compound, symmetry, case, functional, volume per atom [Å³ per atom]
AgAu5AlSn, R3m, -, PBE+D3(BJ), 17.8
monoclinic In₇N₈Sc, "C2/m, monoclinic", -3% uniaxial strain along [001], PET-OMat-S (machine-learned potential), 12.7